DFT results

1. Ni2In (space group Fd-3m): TPSS mean density of states in a window of roughly ±0.2 eV centred on EF 1.244 states/eV per atom
2. Ta2CoRu5 (space group I4/mmm), at 3 GPa: r2SCAN+SOC mean density of states in a window of roughly ±0.2 eV centred on EF 1.037 states/eV per atom
3. CdIrNiPb (space group F-43m): LDA mean density of states in a window of roughly ±0.2 eV centred on EF 0.727 states/eV per atom, average electron speed at the Fermi level 4.673 10⁵ m/s
4. TiNbAl6 (space group P4/mmm): LDA mean density of states in a window of roughly ±0.2 eV centred on EF 0.289 states/eV per atom
5. IrNiCu (space group P3m1): r2SCAN mean density of states in a window of roughly ±0.2 eV centred on EF 0.808 states/eV per atom, average electron speed at the Fermi level 3.781 10⁵ m/s, spin polarisation near the Fermi level -12.00 %, maximum local spin moment 0.783 μB
6. MgAu2Al (space group P4/mmm): r2SCAN mean density of states in a window of roughly ±0.2 eV centred on EF 0.245 states/eV per atom, average electron speed at the Fermi level 12.90 10⁵ m/s
7. W2VSi2Ge (space group Cmmm), same cell size and shape as Ti2VSi2Ge: AM05 mean density of states in a window of roughly ±0.2 eV centred on EF 0.691 states/eV per atom
8. BaMg3La2 (space group P4/mmm): PBEsol+SOC mean density of states in a window of roughly ±0.2 eV centred on EF 0.991 states/eV per atom
9. Ga4AlN4As (space group I-4m2): PBEsol mean density of states in a window of roughly ±0.2 eV centred on EF 0.092 states/eV per atom, GH 69.01 GPa, polycrystalline Young's modulus (Hill) 179.4 GPa, elastic constant C11 251.4 GPa, elastic constant C12 88.58 GPa, elastic constant C13 119.3 GPa
10. D022 NbPd3 (space group I4/mmm), strained +5.4% in shear between [110] and [001]: r2SCAN mean density of states in a window of roughly ±0.2 eV centred on EF 0.449 states/eV per atom, average electron speed at the Fermi level 4.757 10⁵ m/s, strain energy Es 15.67 meV per atom, τ 6.095 GPa
11. PtAu2Al (space group I-4m2): r2SCAN mean density of states in a window of roughly ±0.2 eV centred on EF 0.281 states/eV per atom, average electron speed at the Fermi level 9.489 10⁵ m/s
12. CuIn4 (space group Pm-3m): SOGGA (remark: doubtful) mean density of states in a window of roughly ±0.2 eV centred on EF 0.379 states/eV per atom